DFT results

compound	space group	system	method	remark	formation energy [eV atom⁻¹]	expt.
CuInSbS4	Imma, No. 74	-	PBEsol+D3(BJ)	doubtful: it includes the strain energy of another functional's geometry	-0.5	-
Cu2Bi2ZrO4Se2	I4/mmm	-	WC	doubtful: it includes the strain energy of another functional's geometry	-1.4	-
La2NiZnO6	C2/m, No. 12	-	vdW-DF-cx	-	-2.6	-
Zr3SiP	Cmcm, No. 63	-	PET-OMat-S (machine-learned potential)	-	-1.0	-
Mn5Ge	R32, No. 155	-	WC	not the ground state; doubtful: it includes the strain energy of another functional's geometry	0.0	-
RuSi	Pmmn, No. 59	-	MS-B86bl	-	-0.5	RuSi (phase not stated): formation enthalpy = -15.9 kcal/mol (298 K)
TiPtAg2	P21/m	-	DFT-HSE06	doubtful: it includes the strain energy of another functional's geometry	-0.4	-
TiAu3	Pm-3m, No. 221	-	DFT-r2SCAN	-	-0.2	-
CSe2	P42/mnm, No. 136	relaxed from P42/mnm	PET-OMat-S+D3(BJ) (machine-learned potential)	-	0.7	-
MgYAg2	P4/mmm, No. 123	-	SG4	-	-0.3	-
SrCaZr3O8	Cm, No. 8	-	DFT-r2SCAN	-	-3.6	-
CdCr2VO6	R3	-	DFT-PBEsol	-	-1.9	-
Ag2HgGeS2Se2	Fmm2, No. 42	-	DFT-r2SCAN	-	-0.3	-
Al3B4N4P3	Imm2, No. 44	-	PET-OMat-S (machine-learned potential)	doubtful: it includes the strain energy of another functional's geometry	-0.4	-
Cd2Hg6S5Se3	P3m1, No. 156	-	DFT-r2SCAN	doubtful	-0.3	-
CuHg2GaS4	Aem2, No. 39	-	DFT (LDA)	doubtful: it includes the strain energy of another functional's geometry	-0.5	-